DFT results

Q: What does PBEsol give for O-deficient, Ba-doped monoclinic Hf0.5Zr0.5O2 (P21/c), 6.25% of cation sites holding Ba and 3.12% of O sites empty for charge neutrality (film constrained in plane to the (001) net of the polar phase, biaxially strained by -2%, own lowest-energy orientation, alloy modeled by one Hf15Zr15Ba2O62 SQS) (remark: not checked against measurements)?
A: The energy relative to the polar o-phase (Pca2_1) film is -20.0 meV per formula unit.